DFT results

We ran r2SCAN+rVV10 on the reaction [C4H9S]* + Ru(acac)2(CO)2 → acac* + [C4H9S]Ru(acac)(CO)2 (Ru(acac)2(CO)2 = bis(acetylacetonato)dicarbonylruthenium) at a full inhibitor layer of butanethiol (bound by BuSH → C4H9S* + ½ H2; 6.1 per nm²), less one molecule per cell, on bare Cu(111) (1.48 nm² cell) (remark: not checked against measurements; a lower path may exist; a surface atom is drawn up, over an unknown barrier; an inhibitor lifts off the surface, over an unknown barrier; from a constrained structure, not a true saddle) and found that its transition-state energy (relative to the separated reactants) is 4.03 eV and its activation barrier (from the adsorbed state) is 4.94 eV.

We ran RPBE//r2SCAN+rVV10 on tricarbonyl(cycloheptatriene)molybdenum adsorbed on bare Co(0001) (0.84 nm² cell) (remark: not checked against measurements) and found that its molecular adsorption energy (negative if bound) is 0.18 eV.

We ran transition-state theory on r2SCAN+rVV10 on HfCl4 adsorbed on a full inhibitor layer of 1,2-ethanedithiol (bound by ethanedithiol + OH* → C2H5S2* + H2O; 3.3 per nm²), less one molecule per cell, on amorphous HfO2 surface bearing 6.7 OH groups per nm² (simulation cell cross-section 1.19 nm²) (remark: not checked against measurements; one patch of a glass that a learned potential made; with estimated vibrations) and found that its Arrhenius activation energy of molecular desorption (250 °C) is 1.30 eV, its log10 of the prefactor of molecular desorption in s⁻¹ (250 °C) is 17.7, its log10 of the rate constant of molecular desorption in s⁻¹ (150 °C) is 2.1, its log10 of the rate constant of molecular desorption in s⁻¹ (250 °C) is 5.1 and its log10 of the rate constant of molecular desorption in s⁻¹ (350 °C) is 7.1.

We ran transition-state theory on optB88-vdW//r2SCAN+rVV10 on the reaction MoCl5 → MoCl4* + Cl* at a full inhibitor layer of (dimethylamino)trimethylsilane (bound by SiMe3(NMe2) → SiC3H9* + C2H6N*; 1.1 per nm²), less one molecule per cell, on Ru(0001), with a quarter layer of O in hcp hollows (2×2) (1.76 nm² cell, gas at 10 Pa) (remark: not checked against measurements; an unconfirmed saddle; other bonds change too; the product can fall back, so it assumes a further step that takes 1 s; with estimated vibrations) and found that its log10 of the net rate per site in s⁻¹, ignoring competing reactions (250 °C) is 2.0, its log10 of the net rate per site in s⁻¹, ignoring competing reactions (400 °C) is 1.7 and its log10 of the net rate per site in s⁻¹, ignoring competing reactions (550 °C) is 1.5.

We ran transition-state theory on rev-vdW-DF2//r2SCAN+rVV10 on the reaction [C5H4N]* + Mo(CO)6 → [C5H4N]Mo(CO)5* + CO at a full inhibitor layer of pyridine (bound by pyridine → C5H4N* + ½ H2; 4.5 per nm²), less one molecule per cell, on clean TiN(100) (1.78 nm² supercell, gas pressure 10 Pa) (remark: not checked against measurements; from a constrained structure, not a true saddle; its electronic state is in doubt; the final products' energy is unknown; with estimated vibrations) and found that its log10 of the net rate per site in s⁻¹, ignoring competing reactions (150 °C) is -48.0, its log10 of the net rate per site in s⁻¹, ignoring competing reactions (250 °C) is -39.2 and its log10 of the net rate per site in s⁻¹, ignoring competing reactions (350 °C) is -33.2.

We ran transition-state theory on optB88-vdW//r2SCAN+rVV10 on the reaction O-H* + CoCp(CO)2 → O-Co(CO)2* + CpH (CoCp(CO)2 = dicarbonyl(cyclopentadienyl)cobalt) at a full inhibitor layer of bis(dimethylamino)dimethylsilane (bound by SiMe2(NMe2)2 + H* → SiC4H12N* + C2H7N; 2.1 per nm²), less one molecule per cell, on amorphous SiO2 surface bearing 4.1 OH groups per nm² (1.45 nm² supercell, gas pressure 10 Pa) (remark: not checked against measurements; one patch of a glass that a learned potential made; the reference layer relaxed to a lower form; the slab has a lower form; with estimated vibrations) and found that its log10 of the net rate per site in s⁻¹, ignoring competing reactions (150 °C) is -13.9, its log10 of the net rate per site in s⁻¹, ignoring competing reactions (250 °C) is -11.3 and its log10 of the net rate per site in s⁻¹, ignoring competing reactions (350 °C) is -9.5.

When the reaction Hf(NMe2)4 → Hf(NMe2)3* + NMe2* (Hf(NMe2)4 = tetrakis(dimethylamido)hafnium) at a full inhibitor layer of acetone (bound by acetone → C3H5O* + ½ H2; 4.7 per nm²), less one molecule per cell, on clean tungsten (110) surface (simulation cell cross-section 1.48 nm²) is calculated with optB88-vdW//r2SCAN+rVV10 (remark: not checked against measurements; from a constrained structure, not a true saddle), the transition-state energy (relative to the separated reactants) is -0.01 eV, the activation barrier (from the adsorbed state) is 1.09 eV and the shift of the transition-state energy by the inhibitor (inhibited less uninhibited surface, each at its best site) is 2.95 eV.

When the reaction Ru(dmbd)(CO)3 → Ru(dmbd)(CO)2* + CO (Ru(dmbd)(CO)3 = tricarbonyl(2,3-dimethylbutadiene)ruthenium) on Si3N4 (amorphous, 4.3 F and 4.3 NH per nm² of surface) (simulation cell cross-section 1.16 nm²) is calculated with r2SCAN+rVV10 (remark: this method missed its lab check on barriers; a higher saddle may lie on the way; an unconfirmed saddle; its edge-sharing tetrahedra may be unusually reactive; one patch of a glass that a learned potential made; the slab has a lower form), the activation barrier (from the adsorbed state) is 1.77 eV and the transition-state energy (relative to the separated reactants) is 0.97 eV.

We ran r2SCAN+rVV10 on H2 adsorbed on wurtzite CoO(0001) with 5.7 bridging OH per nm² (a model of cobalt's native oxide), carrying the product of Ru(dmbd)(CO)3 → Ru(dmbd)(CO)2* + CO (1.40 nm² cell) and found that its shortest distance from the molecule's H to the surface's Co is 2.98 Å and its net Bader charge of the adsorbed molecule is -0.01 e.

We ran transition-state theory on HSE06-D3(BJ)//r2SCAN+rVV10 on the reaction [C6H6N]* + GaCl3 → Cl* + [C6H6N]GaCl2 at a full inhibitor layer of aniline (bound by aniline + OH* → C6H6N* + H2O; 4.5 per nm²) on amorphous Al2O3 surface bearing 7.2 OH groups per nm² (1.11 nm² supercell, gas pressure 10 Pa) (remark: not checked against measurements; an unconfirmed saddle; one patch of a glass that a learned potential made; the slab has a lower form; with estimated vibrations) and found that its log10 of the rate constant of the reaction from the adsorbed state in s⁻¹ (250 °C) is -4.2.

When H2 adsorbed on amorphous MoO3 with 4.1 OH per nm² (a model of molybdenum's native oxide), carrying the product of Mo(cht)(CO)3 → Mo(cht)(CO)2* + CO (1.46 nm² supercell, gas pressure 10 Pa) is calculated with transition-state theory on rev-vdW-DF2//r2SCAN+rVV10 (remark: not checked against measurements; one patch of a glass that a learned potential made; the precursor's own reaction is doubtful; the reference surface relaxed to a lower form), the log10 of the equilibrium fractional coverage by the intact molecule, ignoring reactions (250 °C) is -5.8.

We ran transition-state theory on ωB97M-V//r2SCAN+rVV10 on the reaction C2H3O2* + H2 → AcOH + H* at a full inhibitor layer of acetic acid (bound by AcOH + OH* → C2H3O2* + H2O; 3.4 per nm²) on model native oxide of W: a-WO3, 4.1 OH nm⁻² (1.46 nm² supercell, gas pressure 10 Pa) (remark: r2SCAN+rVV10 missed its lab check on layers' densities and losses; from a constrained structure, not a true saddle; one patch of a glass that a learned potential made; other bonds change too; the loss may only thin the layer; the reference surface relaxed to a lower form; with estimated vibrations) and found that its log10 of the net rate per site in s⁻¹, ignoring competing reactions (150 °C) is -9.2, its log10 of the net rate per site in s⁻¹, ignoring competing reactions (250 °C) is -6.7, its log10 of the net rate per site in s⁻¹, ignoring competing reactions (350 °C) is -5.0 and its log10 of the net rate per site in s⁻¹, ignoring competing reactions (450 °C) is -3.7.

When the reaction [C4H9S]* + Ru(EtCp)2 → EtCp* + [C4H9S]Ru(EtCp) (Ru(EtCp)2 = bis(ethylcyclopentadienyl)ruthenium) at a full inhibitor layer of butanethiol (bound by BuSH + OH* → C4H9S* + H2O; 3.8 per nm²) on native-oxide model for ruthenium consisting of a disordered RuO2 layer on Ru(0001) with 3.8 OH per square nanometre (1.57 nm² supercell, gas pressure 10 Pa) is calculated with transition-state theory on rev-vdW-DF2//r2SCAN+rVV10 (remark: not checked against measurements; its electronic state is in doubt; no saddle was found; one patch of a glass that a learned potential made; the products lie above the transition state; with estimated vibrations), the log10 of the reaction probability per collision (250 °C) is -31.4.

We ran optB88-vdW//r2SCAN+rVV10 on the reaction [C4H9S]* + Ru(EtCp)2 → EtCp* + [C4H9S]Ru(EtCp) (Ru(EtCp)2 = bis(ethylcyclopentadienyl)ruthenium) at a full inhibitor layer of butanethiol (bound by BuSH → C4H9S* + ½ H2; 5.0 per nm²), less one molecule per cell, on Mo(110) with a (2×1) overlayer of 0.5 ML O in threefold hollow sites (simulation cell cross-section 1.82 nm²) (remark: not checked against measurements; a higher saddle may lie on the way; from a constrained structure, not a true saddle; the reference layer relaxed to a lower form) and found that its transition-state energy (relative to the separated reactants) is 2.62 eV and its activation barrier (from the adsorbed state) is 3.47 eV.

When the reaction C6H15O3Si* + H2 → Si(nPr)(OMe)3 + H* at a full inhibitor layer of trimethoxy(propyl)silane (bound by Si(nPr)(OMe)3 → SiC6H15O3* + ½ H2; 1.8 per nm²) on clean platinum (111) surface (1.67 nm² supercell, gas pressure 10 Pa) is calculated with transition-state theory on r2SCAN+rVV10 (remark: this method missed its lab check on layers' densities and losses), the Arrhenius activation energy of desorption of the gaseous product (250 °C) is 1.25 eV, the log10 of the prefactor of desorption of the gaseous product in s⁻¹ (250 °C) is 18.6 and the log10 of the rate constant of desorption of the gaseous product in s⁻¹ (250 °C) is 6.5.